Simulation summary

compound; symmetry; case; functional; result; observed
layered LiCoO2; R-3m; -; HSEsol; "calculated max. energy gap near E_F 4.117 eV; calculated energy separation between the highest filled and lowest empty states 4.117 eV"; -
Ag3 Br1 Cl5 Li3; P3m1; -; HSE06@PBE; "calculated max. energy gap near E_F 2.859 eV; calculated energy separation between the highest filled and lowest empty states 2.859 eV"; -
Ag1 Al1 Cl6 Cs2; Fm3̄m; neutral vacant Cs site, calculated in a cell of 40 atoms; PBE+D3(BJ); "calculated max. energy gap near E_F 2.207 eV; calculated energy separation between the highest filled and lowest empty states 0.000 eV"; -
cubic GaN; -; -; RPBE; "calculated max. energy gap near E_F 1.600 eV; calculated energy separation between the highest filled and lowest empty states 1.600 eV"; band gap = 3.3 eV (cubic)
rock-salt LiCl; Fm3̄m; neutral interstitial H, calculated in a cell of 32 atoms; DFT-PBEsol; "calculated max. energy gap near E_F 2.614 eV; calculated energy separation between the highest filled and lowest empty states 1.575 eV"; undoped LiCl (rock salt, Fm-3m): band gap = 9.4 eV (mostly low-temperature values)
Al1 Cu2 In1 O4; R3̄m; Hg dopant on an In site, substitution level 1/4; DFT-PBE; "calculated max. energy gap near E_F 0.414 eV; calculated energy separation between the highest filled and lowest empty states 0.000 eV"; -
HfZr3O8; Pmm2; neutral O vacancy (site 3 of 6), 24-atom cell; DFT-PBE; "calculated max. energy gap near E_F 2.508 eV; calculated energy separation between the highest filled and lowest empty states 1.029 eV"; -
Ge1 N8 Si3 Zn4; P1; neutral vacant Zn site (site 1 of 4), calculated in a cell of 32 atoms; DFT (LDA); "calculated max. energy gap near E_F 2.883 eV; calculated energy separation between the highest filled and lowest empty states 0.000 eV"; -
Nb1 O8 Sc2 Ta1; P2; neutral interstitial Cu, calculated in a cell of 24 atoms; r²SCAN+D3(BJ); "calculated max. energy gap near E_F 1.485 eV; calculated energy separation between the highest filled and lowest empty states 0.000 eV"; -
ordered InSe₀.₅S₀.₅; P6̄m2; neutral S self-interstitial, calculated in a cell of 32 atoms; HSE06@PBE; "calculated max. energy gap near E_F 1.249 eV; calculated energy separation between the highest filled and lowest empty states 1.249 eV"; -
ordered KI₀.₇₅Cl₀.₂₅; Pm3̄m; neutral K self-interstitial, calculated in a cell of 32 atoms; DFT-PBE; "calculated max. energy gap near E_F 3.833 eV; calculated energy separation between the highest filled and lowest empty states 0.000 eV"; -
Ge3Si3N8; R3; neutral Ge vacancy, 28-atom cell; DFT-HSE06; "calculated max. energy gap near E_F 2.162 eV; calculated energy separation between the highest filled and lowest empty states 1.391 eV; net spin magnetic moment per cell 4 Bohr magnetons; maximum local spin moment 0.578 Bohr magnetons"; -